[HSE06-D3(BJ)//r2SCAN+rVV10] OH-covered a-SiO2 with 4.1 OH sites per nm², reaction O-H* + O-Si(OH)3* → (O)2Si(OH)2* + H2O (condensation; following O-H* + SiCl4 → O-SiCl3* + HCl and then O-SiCl3* + H2O → O-SiCl2(OH)* + HCl and then O-SiCl2(OH)* + H2O → O-SiCl(OH)2* + HCl and then O-SiCl(OH)2* + H2O → O-Si(OH)3* + HCl; the grafted Si is bonded to one O of the surface), simulation cell of area 1.45 nm² (remark: not checked against measurements; one patch of a glass that a learned potential made): ΔE‡, largest minimum-to-saddle rise = 1.12 eV, Eb,rev (largest rise from a minimum to a transition state) = 0.86 eV
[RPBE//r2SCAN+rVV10] bare Ge(111), with adatoms and rest atoms (2×2), etch step CH3Cl(g) → CH3 (on 1 Ge) + Cl (on 1 Ge) (CH3Cl breaking its C-Cl bond), in-plane cell area of 1.66 nm² (remark: not checked against measurements): barrier height ΔE‡ above the adsorbed pre-reaction complex = 0.71 eV, transition-state energy relative to the separated reactants = 0.88 eV, reverse barrier = 2.28 eV, overall activation energy (maximum energy increase from any state to any subsequent state) = 0.88 eV